Within RPA@r2SCAN, CaSrPCl (P3m1) is found to have a ΔHf of -1.87 eV atom⁻¹.

the Au-Ag compound AuAg (Pmmn) was studied in AM05, where its ΔHf equals -0.04 eV atom⁻¹. When Ag0.5Au0.5 (alloy, Fm-3m) is measured, the formation enthalpy is -0.95 kcal/mol (solid solution).

Within LDA, niobium gallium germanide (Nb10GaGe) (C2/m) (remark: doubtful: it includes the strain energy of another functional's geometry) is found to have a ΔHf of -0.14 eV atom⁻¹.

barium silver hafnium selenide (BaAg2HfSe4) (I222) was studied in PBEsol, where its ΔHf equals -0.98 eV atom⁻¹.

ordered In0.8Al0.2As (I-4m2) was studied in PBEsol, where its ΔHf equals -0.23 eV atom⁻¹.

ordered NaAgBr1.5I0.5 (P4/mmm) was studied in r2SCAN+SOC, where its ΔHf equals -1.13 eV atom⁻¹.

the La-Cu-Ga-Al compound LaCuGaAl2 (Imm2) was studied in HSE06 (remark: doubtful: it includes the strain energy of another functional's geometry), where its ΔHf equals -0.55 eV atom⁻¹.

ScSb2S4Br (C2/m) was studied in PBEsol (remark: doubtful: it relaxed to a cell whose proportions differ from the given one's by over 8%), where its ΔHf equals -0.91 eV atom⁻¹.

InGeGaTe3 (I4mm) was studied in LDA, where its ΔHf equals -0.17 eV atom⁻¹.

Within r2SCAN+rVV10, the Nb-Ir-Co compound Nb2IrCo3 (R-3m) is found to have a ΔHf of -0.13 eV atom⁻¹.

Within HSE06, ordered In0.5Ga0.5Sb0.25As0.75 (Cm) is found to have a ΔHf of -0.34 eV atom⁻¹.

Within PET-MAD-S 1.6 (machine-learned potential), Li5HF4 (R-3m) is found to have a ΔHf of -2.65 eV atom⁻¹.

Sr2HgF6 (Immm) was studied in r2SCAN, where its ΔHf equals -3.36 eV atom⁻¹.

SrTiF6 (R-3m) was studied in PBEsol, where its ΔHf equals -3.62 eV atom⁻¹.

Within r2SCAN, Al2NP (Cm) is found to have a ΔHf of -0.97 eV atom⁻¹.

the Hf-Zn-Ga compound HfZn3Ga3 (R-3m) was studied in r2SCAN+SOC, where its ΔHf equals -0.19 eV atom⁻¹.

ordered Na0.5Rb0.5BiS2 (C2) was studied in HSE06, where its ΔHf equals -0.74 eV atom⁻¹.

HgGeS (P3m1) was studied in optB86b-vdW, where its ΔHf equals -0.23 eV atom⁻¹.

Within optB86b-vdW, ordered HgS0.2Se0.8 (R3m) (remark: doubtful: it includes the strain energy of another functional's geometry) is found to have a ΔHf of -0.13 eV atom⁻¹.

Within PBEsol, cesium potassium zinc phosphide (Cs2K2ZnP2) (R-3m) is found to have a ΔHf of -0.36 eV atom⁻¹.

the Sc-Ni-Ga compound Sc2NiGa3 (P3m1) was studied in LDA (remark: doubtful: it includes the strain energy of another functional's geometry), where its ΔHf equals -0.66 eV atom⁻¹.

Within rMS-RPBEl, the La-Sc-Mg compound LaSc2Mg3 (P4/mmm) is found to have a ΔHf of -0.05 eV atom⁻¹.

cesium yttrium oxide (CsYO2) (P6_3/mmc) was studied in r2SCAN, where its ΔHf equals -2.94 eV atom⁻¹.

Within AM05, cesium potassium thallium iodide (CsK2Tl3I6) (Cm) (remark: doubtful: it includes the strain energy of another functional's geometry) is found to have a ΔHf of -1.10 eV atom⁻¹.